When CsCaI₂Cl (P4/mmm) is calculated with HSE06, the theoretical least direct gap is 5.28 eV.